Calculated properties

TaRh2Ru (P4/mmm)
functional: DFT-r2SCAN
phonon-limited resistivity at 300 K: 10 μΩ cm

MgScRh (I4mm)
functional: DFT-r2SCAN
remark: doubtful
phonon-limited resistivity at 300 K: 26 μΩ cm

Ba2SrNa (F-43m), on the lattice of Ba2SrCa
functional: DFT-r2SCAN
phonon-limited resistivity at 300 K: 132 μΩ cm

MgLaPt$_{2}$Al$_{2}$ (P$\bar{3}$m1)
functional: DFT-PBEsol
phonon-limited resistivity at 300 K: 33 μΩ cm

RuNiCu$_{4}$ (P4/mmm)
functional: DFT-r2SCAN
phonon-limited resistivity at 300 K: 13 μΩ cm

BaPt3 (R-3m)
functional: DFT-r2SCAN
phonon-limited resistivity at 300 K: 13 μΩ cm

Hf3TaAl2C2 (P3m1)
functional: DFT-r2SCAN
phonon-limited resistivity at 300 K: 25 μΩ cm

ScRhAgAu (Pmmm)
functional: DFT-PBEsol
phonon-limited resistivity at 300 K: 9 μΩ cm

CuAl$_{7}$ (Cmmm)
functional: DFT-r2SCAN
phonon-limited resistivity at 300 K: 5 μΩ cm

Ba$_{3}$Si$_{5}$ (P$\bar{6}$2m), keeping the Sr$_{3}$Si$_{5}$ lattice
functional: DFT-PBEsol
remark: doubtful
phonon-limited resistivity at 300 K: 160 μΩ cm

CaYAuAg (F$\bar{4}$3m)
functional: DFT-PBEsol
phonon-limited resistivity at 300 K: 16 μΩ cm

LaZn$_{2}$GaAl (Imm2)
functional: DFT-r2SCAN
phonon-limited resistivity at 300 K: 18 μΩ cm